DFT results

compound & case & functional & remark & isotropic ⁹¹Zr hyperfine coupling a [MHz] \\
\hline
monoclinic ZrO₂ & F(O)–F(O) center, charge +1, spin 1/2, on the O site with 3 Zr at a mean 2.09 Å and the O site with 3 Zr at a mean 2.09 Å, about C1 symmetry, nucleus: Zr with 5 O at 2.11 to 2.20 Å and 2 F at 2.21 Å, with the most spin & PBEsol on HSE06 geometries & hardly checked against measurements for such a metal; much of the isotropic part may be the PAW potential's error; the isotropic part is numerically unsure by about 3 MHz; the orbital term is left out, and may be large; the isotropic part lacks core polarization & 48.6 \\